DFT results

r²SCAN gives a crystalline TaN electrode on amorphous Al₂O₃, interfacial oxygen 7 nm⁻² (remark: a learned potential made the glass) a work function of the parted electrode of 6.342 eV.